Ga<sub>2</sub>SbAs (Pmm2, #25)
functional: PBE
calculated band gap: 0.00 eV
experiment: GaAs0.5Sb0.5 (alloy, F-43m): band gap 0.81 eV

magnesium indium aluminum oxide (MgInAlO<sub>4</sub>) (R3m, #160), +1% strain applied along the [1-100] axis
functional: HSE06+D4
calculated band gap: 4.04 eV

cesium cobalt fluoride (Cs<sub>3</sub>CoF<sub>6</sub>) (Fm-3m, #225)
functional: HSEsol
remark: not the ground state
calculated band gap: 0.00 eV

YSc2AlN4 (I4/mmm)
functional: vdW-DF-cx
calculated band gap: 0.33 eV

Ga2SeS (P-6m2)
functional: revPBE+D3(BJ)
calculated band gap: 1.14 eV

Fe2CoPd2 (I4mm)
functional: LDA
calculated band gap: 0.00 eV

K<sub>2</sub>Be<sub>2</sub>AsBi (P-6m2, #187)
functional: RPBE
calculated band gap: 0.32 eV

tungsten molybdenum oxide (WMoO<sub>4</sub>) (P-6m2, #187), +1% strain applied along the [1-100] axis
functional: PBE+D3(BJ)
calculated band gap: 0.36 eV

Mo<sub>2</sub>SSe<sub>3</sub>, nanosheet, uniaxial Δa/a<sub>0</sub> = +3.2%, with a the shortest lattice vector
functional: r2SCAN
calculated band gap: 1.58 eV

VReS4, 2D sheet, -2% biaxial strain in its plane
functional: PBEsol
calculated band gap: 1.38 eV

Zn2PI (P3m1)
functional: LDA
calculated band gap: 0.89 eV

scandium indium nitride (Sc<sub>3</sub>In<sub>2</sub>N<sub>5</sub>) (R-3m, #166)
functional: vdW-DF-C09
calculated band gap: 0.63 eV